According to MS2, tetragonal MgCs2Br2Cl2 (I4/mmm) (remark: doubtful: it includes the strain energy of another functional's geometry) has a ΔH_mix relative to Cs2MgCl4 (I4/mmm) and Cs2MgBr4 (I4/mmm) of -12.14 meV/atom.

At the MS2 level, orthorhombic MgCs2BrCl3 (Immm) (remark: doubtful: it includes the strain energy of another functional's geometry) shows a ΔH_mix relative to Cs2MgCl4 (I4/mmm) and Cs2MgBr4 (I4/mmm) of 16.92 meV/atom.